DFT results

crystal, space group, case, functional, surface energy [J m-2]
W2ReC3, P-6m2, (10-10) surface, r²SCAN, 3.5